dissociative electron attachment to gas-phase WCl3Br2 yielding Cl⁻ and WCl2Br2 was studied in ωB97M-V//ωB97X-D3(BJ) (remark: not checked against measurements), where its 0 K thermochemical limit for the reaction equals -0.99 eV. Within r2SCAN-D4//ωB97X-D3(BJ), electron-attachment-induced NCO loss from gas-phase SiH3(NCO) giving SiH3⁻ (remark: not checked against measurements) is found to have a 0 K thermochemical limit for the reaction of 3.47 eV. Within CCSD(T)//ωB97X-D3(BJ), electron-attachment-induced SiH3 loss from gas-phase Al(SiH3)3 giving Al(SiH3)2⁻ (remark: not checked against measurements) is found to have a 0 K thermochemical limit for the reaction of 1.00 eV. the gas-phase dissociative electron attachment e⁻ + nBuNH2 → NH2CH2CH2⁻ + C2H5 (parent molecule: butylamine) was studied in ωB97M-V//ωB97X-D3(BJ) (remark: not checked against measurements), where its 0 K thermochemical limit for the reaction equals 3.47 eV. Within PBE0-D3(BJ)//ωB97X-D3(BJ), the gas-phase electron-impact dissociative ionization ZnFCl + e⁻ → F⁺ + ZnCl + 2e⁻ (remark: not checked against measurements) is found to have a 0 K thermochemical limit for the reaction of 22.42 eV. Within r2SCAN-D4//ωB97X-D3(BJ), the gas-phase dissociative electron attachment e⁻ + TiH3(SH) → TiH2(SH)⁻ + H (remark: not checked against measurements) is found to have a 0 K thermochemical limit for the reaction of 1.07 eV. the gas-phase dissociative ionization e⁻ + Se2 → Se⁺ + Se + 2 e⁻ (parent molecule: diselenium) was studied in CCSD(T)//ωB97X-D3(BJ) (remark: not checked against measurements), where its 0 K thermochemical limit for the reaction equals 12.79 eV. the Cl⁻ + Mo(CO)2⁺ ion-pair channel of gas-phase MoCl(CO)2 under electron impact was studied in PBE0-D3(BJ)//ωB97X-D3(BJ) (remark: not checked against measurements; a ground state's spin is unsure), where its 0 K thermochemical limit for the reaction equals 7.86 eV.